Simulation summary

S5SnTeV2 (space group P3m1) (ε_biax = +0.5% in the (0001) plane) was studied in r2SCAN+D3(BJ), where its strain along the (0001) plane normal equals -0.337 %.
AgIn2Zn (space group R-3m) (ε_biax = +1.2% in the (0001) plane) was studied in DFT (r2SCAN), where its strain along the (0001) plane normal equals -1.069 %.